Computed values

hexagonal YScPt4Al2 intermetallic in #187 / r2SCAN meta-GGA / average Y Bader charge: 1.82 e / average Sc Bader charge: 1.72 e / average Pt Bader charge: -1.86 e / average Al Bader charge: 1.94 e